- RbPbCl3 in R-3: mBEEF (remark: doubtful: it includes the strain energy of another functional's geometry) formation energy -1.71 eV per atom
- Ga2In2P3As in Cc: PBEsol formation energy -0.26 eV per atom
- TiPtAl2 in No. 11: PBEsol formation energy -0.69 eV per atom
- ZrMoCrN3 in No. 44: RPA@r2SCAN (remark: doubtful: it includes the strain energy of another functional's geometry) formation energy -0.64 eV per atom
- PbGeS2O8 in No. 166: MACE-MPA-0 (machine-learned potential) formation energy -1.46 eV per atom
- MgSc4Ir2 in No. 166: MS2 (remark: doubtful: it includes the strain energy of another functional's geometry) formation energy -0.58 eV per atom
- Ca3Ti2O7 in No. 139: r²SCAN formation energy -3.37 eV per atom [measured: Ca3Ti2O7 (Cmc21): formation enthalpy -3999.1 kJ/mol (298 K)]
- CuAuIn in Imma: r²SCAN formation energy -0.10 eV per atom
- Mg2GeS4 in No. 164: MACE-MPA-0 (machine-learned potential) formation energy -0.96 eV per atom
- K2NbBr2I4 in No. 139: SevenNet-0 (machine-learned potential) (remark: doubtful: it relaxed to a cell whose proportions differ from the given one's by over 8%) formation energy -1.19 eV per atom
- NiGe4 in No. 152: PBEsol formation energy -0.06 eV per atom
- HfMnC in P-62m: TM formation energy -0.48 eV per atom
- VCrCo6 in No. 187: rVV10 formation energy -0.09 eV per atom
- Cd2HgO3 in No. 12: optB88-vdW (remark: doubtful: it includes the strain energy of another functional's geometry) formation energy -1.10 eV per atom
- PbCoF4 in No. 12: PBEsol formation energy -1.91 eV per atom
- BeCd3S2Se2 in No. 160: PET-OMat-S (machine-learned potential) formation energy -0.63 eV per atom
- MnAsSiO in No. 51: PBEsol (remark: not the ground state; doubtful) formation energy -0.52 eV per atom
- Pt5NiZn4 in No. 123: MACE-MPA-0 (machine-learned potential) formation energy -0.47 eV per atom
- La2W in I4/mmm: r2SCAN+SOC (remark: doubtful: it includes the strain energy of another functional's geometry) formation energy 0.64 eV per atom
- Y4Pt4GaSn in No. 128: PBEsol formation energy -1.08 eV per atom
- MnPt6Ni in P4/mmm: PET-OMat-S (machine-learned potential) formation energy -0.21 eV per atom
- FeV2S4 in C2/m: SevenNet-l3i5 (machine-learned potential) formation energy -0.83 eV per atom
- NbCo2Fe in P4/mmm: rVV10 (remark: not the ground state) formation energy -0.06 eV per atom
- InGa3Al4As8 in R3m: MACE-MPA-0+D3(BJ) (machine-learned potential) formation energy -0.34 eV per atom
- Ge3SnSe2Te2 in No. 123: PET-OMAD-S (machine-learned potential) formation energy -0.15 eV per atom
- Pb3Hg2Se5 in R-3m: LAK (remark: doubtful: it includes the strain energy of another functional's geometry) formation energy -0.34 eV per atom
- cesium hydrosulfide in No. 11: SCAN (remark: doubtful: it includes the strain energy of another functional's geometry) formation energy -0.95 eV per atom [measured: CsHS (Pm-3m): formation enthalpy -263 kJ/mol, or -0.909 eV/atom (298 K)]
- Li2CaMgF6 in No. 146: HSE06 formation energy -3.53 eV per atom
- BaNi4O7 in P63/m: r²SCAN formation energy -1.39 eV per atom
- WAu5 in No. 65: vdW-DF-cx (remark: doubtful: it includes the strain energy of another functional's geometry) formation energy 0.35 eV per atom
- Ga2Al4P3Sb3 in No. 115, ordered, space group P-4m2, 22% unlike pairs: PET-MAD-S 1.6 (machine-learned potential) formation energy -0.38 eV per atom
- Ga3Se2S in No. 71: PBEsol formation energy -0.40 eV per atom